Simulation summary

## S vacancy with added 2 F near the interface of amorphous SiO2 on monolayer MoS2, 1.5 Å into the monolayer MoS2 from interface 1
r2SCAN+rVV10 results
remark: one site in one model; one charge is only metastable; the same calculation in HSE06 missed its lab check
defect level (+2/+1) above the valence band edge of monolayer MoS2: -0.14 eV